{"formula": "the reaction Mo(PhEt)2(g) + 22 CH3CH2OH(g) → Mo(s) + 22 CH3CHO(g) + 16 CH4(g)", "case": "PhEt: ethylbenzene", "xc": "r²SCAN+rVV10//rev-vdW-DF2", "remark": "this method missed its lab check, putting depositions too far uphill", "electronic contribution to the reaction energy [eV]": 4.14, "free energy of reaction, ΔG_r, at 200 °C and a partial pressure of 1 bar for each gas [eV]": -9.74, "free energy of reaction, ΔG_r, at 300 °C and a partial pressure of 1 bar for each gas [eV]": -12.08, "free energy of reaction, ΔG_r, at 400 °C and a partial pressure of 1 bar for each gas [eV]": -14.41}
{"formula": "reaction Ru(dmbd)(CO)3(g) + 4 chd(g) → Ru(s) + 2/3 dmbd(g) + 14/3 C6H6(g) + 1/3 CH3CCH(g) + 3 H2O(g)", "case": "chd: 1,3-cyclohexadiene, dmbd: 2,3-dimethylbutadiene", "xc": "r²SCAN+rVV10//rev-vdW-DF2", "remark": "this method missed its lab check, putting depositions too far uphill", "electronic contribution to the reaction energy [eV]": -2.20, "free energy of reaction, ΔG_r, at 200 °C and a partial pressure of 1 bar for each gas [eV]": -4.50, "free energy of reaction, ΔG_r, at 300 °C and a partial pressure of 1 bar for each gas [eV]": -4.95, "free energy of reaction, ΔG_r, at 400 °C and a partial pressure of 1 bar for each gas [eV]": -5.39}